Calculated properties

An In atom (bonded to 5 O; 3.95 Å from the defect) at an O vacancy (charge +2; the missing O was bonded to 3 In; nearest metals In at 2.2 Å, In at 2.3 Å, In at 2.4 Å, Ga at 3.6 Å and Ga at 3.8 Å) in amorphous In-Ga oxide (In:Ga = 3:1) was studied in HSE06 on r²SCAN geometries (remark: such values missed their lab check, which had only other elements; a learned potential made the glass; includes a lasting rearrangement of the glass), where its ¹¹⁵In NMR quadrupolar coupling parameter C_Q equals -282 MHz. An In atom (bonded to 5 O; 2.84 Å from the defect) at interstitial H (charge +1; as a hydroxyl; nearest metals Zn at 2.4 Å, Zn at 2.4 Å, Zn at 2.7 Å, In at 2.8 Å and Ga at 2.9 Å) in amorphous InGaZnO4 of low density (5.24 g/cm³) was studied in LAK on r²SCAN geometries (remark: such values missed their lab check, which had only other elements; a learned potential made the glass; includes a lasting rearrangement of the glass), where its ¹¹⁵In NMR quadrupolar coupling parameter C_Q equals 139 MHz. An In atom (bonded to 5 O; 2.82 Å from the defect) at interstitial H (charge -1; as a hydroxyl; nearest metals Zn at 2.4 Å, Zn at 2.6 Å, In at 2.7 Å, In at 2.8 Å and In at 2.8 Å) in a-In-Zn-O (cation ratio In:Zn = 2:1) was studied in HSE06 on r²SCAN geometries (remark: such values missed their lab check, which had only other elements; a learned potential made the glass; it may ionize in a larger cell; metals trap two of the electrons, and in HSE06 such forms are almost never as stable as charge +1), where its ¹¹⁵In NMR quadrupolar coupling parameter C_Q equals -99 MHz. An In atom (with a share of the trapped electrons; neighbours O at 2.11, 2.11, 2.14 and 2.18 Å; nearest metal Zn at 2.91 Å; 4.38 Å from the defect) at interstitial H (charge -1; as a hydroxyl; nearest metals Zn at 2.5 Å, Zn at 2.7 Å, In at 2.8 Å, In at 2.8 Å and In at 2.9 Å) in a-In-Zn-O (cation ratio In:Zn = 5:1) was studied in r2SCAN meta-GGA (remark: such values missed their lab check, which had only other elements; a learned potential made the glass; it may ionize in a larger cell; metals trap two of the electrons, and in HSE06 such forms are almost never as stable as charge +1), where its ¹¹⁵In NMR quadrupolar coupling parameter C_Q equals 120 MHz and its quadrupole asymmetry parameter η equals 0.33. An In atom (bonded to 5 O; 2.63 Å from the defect) at an O vacancy holding two H (charge +2; as one H on metal and a hydroxyl; the missing O was bonded to 2 In and 1 Ga; nearest metals Ga at 1.9 Å, In at 2.2 Å, In at 2.2 Å, In at 3.4 Å and In at 3.7 Å) in amorphous In-Ga oxide (In:Ga = 2:1) was studied in HSE06 on r²SCAN geometries (remark: such values missed their lab check, which had only other elements; a learned potential made the glass), where its ¹¹⁵In NMR quadrupolar coupling parameter C_Q equals 295 MHz. Within r2SCAN meta-GGA, an In atom (with a share of the trapped electrons; neighbours O at 2.17, 2.19, 2.26, 2.29 and 2.35 Å; nearest metal In at 2.95 Å; 2.68 Å from the defect) at interstitial H (charge -1; as a hydroxyl; nearest metals Ga at 2.4 Å, Ga at 2.5 Å, Zn at 2.5 Å, In at 2.7 Å and In at 2.7 Å) in amorphous indium gallium zinc oxide with an atomic ratio of In:Ga:Zn = 3:2:1 (remark: such values missed their lab check, which had only other elements; a learned potential made the glass; it may ionize in a larger cell; metals trap two of the electrons, and in HSE06 such forms are almost never as stable as charge +1) is found to have a ¹¹⁵In NMR quadrupolar coupling parameter C_Q of 142 MHz and a quadrupole asymmetry parameter η of 0.16. Within HSE06 on r²SCAN geometries, an In atom (bonded to 5 O at 2.04 to 2.19 Å) in amorphous In-Ga-Zn oxide (In:Ga:Zn = 10:1:1) (defect-free, quenched sample 5) (remark: such values missed their lab check, which had only other elements; a learned potential made the glass) is found to have a ¹¹⁵In NMR quadrupolar coupling parameter C_Q of -170 MHz. An In atom (bonded to 5 O; to 6 O without the defect; 2.15 Å from the defect) at an O vacancy (charge +2; the missing O was bonded to 4 In; nearest metals In at 2.2 Å, In at 2.4 Å, In at 2.6 Å, Ga at 2.7 Å and In at 2.8 Å) in amorphous indium gallium zinc oxide with an atomic ratio of In:Ga:Zn = 2:3:1 was studied in LAK on r²SCAN geometries (remark: such values missed their lab check, which had only other elements; a learned potential made the glass), where its ¹¹⁵In NMR quadrupolar coupling parameter C_Q equals -316 MHz. An In atom (bonded to 6 O at 2.11 to 2.30 Å) in amorphous In-Ga-Zn oxide (In:Ga:Zn = 3:1:1) (defect-free, quenched sample 7) was studied in HSE06 on r²SCAN geometries (remark: such values missed their lab check, which had only other elements; a learned potential made the glass), where its ¹¹⁵In NMR quadrupolar coupling parameter C_Q equals 192 MHz. Within r2SCAN meta-GGA, an In atom (bonded to 6 O at 2.09 to 2.28 Å) in amorphous In-Ga oxide (In:Ga = 1:1) (defect-free, quenched sample 5) (remark: such values missed their lab check, which had only other elements; a learned potential made the glass) is found to have a ¹¹⁵In NMR quadrupolar coupling parameter C_Q of -121 MHz and a quadrupole asymmetry parameter η of 0.61. Within HSE06 on r²SCAN geometries, an In atom (bonded to 5 O; 3.72 Å from the defect) at interstitial H (charge -1; as H on metal; nearest metals Zn at 1.6 Å, Zn at 1.8 Å, Ga at 2.5 Å, Zn at 3.1 Å and In at 3.2 Å) in amorphous indium gallium zinc oxide with an atomic ratio of In:Ga:Zn = 1:3:6 (remark: such values missed their lab check, which had only other elements; a learned potential made the glass; usually not the lowest form at this charge) is found to have a ¹¹⁵In NMR quadrupolar coupling parameter C_Q of 178 MHz. An In atom (bonded to 5 O at 2.11 to 2.32 Å) in amorphous indium gallium zinc oxide with an atomic ratio of In:Ga:Zn = 2:1:3 (defect-free, melt-quenched sample 6) was studied in HSE06 on r²SCAN geometries (remark: such values missed their lab check, which had only other elements; a learned potential made the glass), where its ¹¹⁵In NMR quadrupolar coupling parameter C_Q equals 209 MHz. An In atom (with a share of the trapped electrons; neighbours O at 2.13, 2.18, 2.26 and 2.29 Å; nearest metal In at 3.02 Å; 2.2 Å from the defect) at an O vacancy holding one H (charge -1; as H on metal; the missing O was bonded to 3 In and 1 Zn; nearest metals In at 2.2 Å, In at 2.2 Å, Zn at 2.3 Å, In at 2.3 Å and In at 3.1 Å) in amorphous In-Zn oxide (In:Zn = 1:2) was studied in HSE06 on r²SCAN geometries (remark: such values missed their lab check, which had only other elements; a learned potential made the glass; it may ionize in a larger cell; metals trap two of the electrons, and in HSE06 such forms are almost never as stable as charge +1), where its ¹¹⁵In NMR quadrupolar coupling parameter C_Q equals -170 MHz and its quadrupole asymmetry parameter η equals 0.62. An In atom (bonded to 6 O; to 5 O without the defect; 2.72 Å from the defect) at interstitial H (charge -1; as a hydroxyl; nearest metals Zn at 2.4 Å, In at 2.6 Å, In at 2.7 Å, In at 3.0 Å and In at 3.3 Å) in amorphous In-Ga-Zn oxide (In:Ga:Zn = 4:1:1) was studied in HSE06 on r²SCAN geometries (remark: such values missed their lab check, which had only other elements; a learned potential made the glass; metals trap two of the electrons, and in HSE06 such forms are almost never as stable as charge +1; includes a lasting rearrangement of the glass), where its ¹¹⁵In NMR quadrupolar coupling parameter C_Q equals -122 MHz. Within LAK on r²SCAN geometries, an In atom (with a share of the trapped electrons; neighbours O at 2.17, 2.22, 2.24, 2.31 and 2.31 Å; nearest metal Ga at 2.66 Å; 3.66 Å from the defect) at interstitial H (charge -1; as a hydroxyl; nearest metals Ga at 2.4 Å, Ga at 2.6 Å, Ga at 2.7 Å, Ga at 2.7 Å and Ga at 2.8 Å) in a-In-Ga-O (cation ratio In:Ga = 1:5) (remark: such values missed their lab check, which had only other elements; a learned potential made the glass; metals trap two of the electrons, and in HSE06 such forms are almost never as stable as charge +1) is found to have a ¹¹⁵In NMR quadrupolar coupling parameter C_Q of -250 MHz and a quadrupole asymmetry parameter η of 0.50. An In atom (bonded to 6 O; 3.36 Å from the defect) at interstitial H (charge -1; as H on metal; nearest metals In at 1.8 Å, Ga at 1.9 Å, Ga at 2.6 Å, In at 2.7 Å and Ga at 3.2 Å) in a-In-Ga-O (cation ratio In:Ga = 1:2) was studied in HSE06 on r²SCAN geometries (remark: such values missed their lab check, which had only other elements; a learned potential made the glass; usually not the lowest form at this charge), where its ¹¹⁵In NMR quadrupolar coupling parameter C_Q equals -248 MHz. An In atom (with a share of the trapped electrons; neighbours O at 2.12, 2.14, 2.22 and 2.25 Å; nearest metal In at 3.16 Å; 2.46 Å from the defect) at interstitial H (charge -1; as a hydroxyl; nearest metals In at 2.5 Å, In at 2.7 Å, In at 2.8 Å, In at 2.9 Å and In at 2.9 Å) in amorphous-phase In<sub>2</sub>O<sub>3</sub> was studied in LAK on r²SCAN geometries (remark: such values missed their lab check, which had only other elements; a learned potential made the glass; it may ionize in a larger cell; metals trap two of the electrons, and in HSE06 such forms are almost never as stable as charge +1; includes a lasting rearrangement of the glass), where its ¹¹⁵In NMR quadrupolar coupling parameter C_Q equals -138 MHz and its quadrupole asymmetry parameter η equals 0.57. An In atom (bonded to 5 O; 3.62 Å from the defect) at an O vacancy holding two H (charge 0; as two H on metals; the missing O was bonded to 4 Zn; nearest metals Zn at 1.9 Å, Zn at 1.9 Å, Zn at 2.3 Å, Zn at 2.4 Å and Zn at 3.1 Å) in a-In-Zn-O (cation ratio In:Zn = 1:5) was studied in r2SCAN meta-GGA (remark: such values missed their lab check, which had only other elements; a learned potential made the glass), where its ¹¹⁵In NMR quadrupolar coupling parameter C_Q equals 144 MHz and its quadrupole asymmetry parameter η equals 0.38. An In atom (bonded to 5 O and 1 H; to 6 O without the defect; 1.97 Å from the defect) at an O vacancy holding one H (charge +1; as H on metal; the missing O was bonded to 3 In and 1 Zn; nearest metals Zn at 1.8 Å, In at 2.2 Å, In at 2.3 Å, In at 2.8 Å and In at 2.9 Å) in a-In-Zn-O (cation ratio In:Zn = 1:1) was studied in LAK on r²SCAN geometries (remark: such values missed their lab check, which had only other elements; a learned potential made the glass), where its ¹¹⁵In NMR quadrupolar coupling parameter C_Q equals 250 MHz. Within HSE06 on r²SCAN geometries, an In atom (bonded to 6 O; to 5 O without the defect; 2.91 Å from the defect) at an O vacancy (charge +2; the missing O was bonded to 2 In and 1 Zn; nearest metals In at 2.3 Å, Zn at 2.6 Å, Zn at 2.8 Å, In at 2.9 Å and Zn at 3.2 Å) in amorphous indium gallium zinc oxide with an atomic ratio of In:Ga:Zn = 2:1:2 (remark: such values missed their lab check, which had only other elements; a learned potential made the glass) is found to have a ¹¹⁵In NMR quadrupolar coupling parameter C_Q of 354 MHz.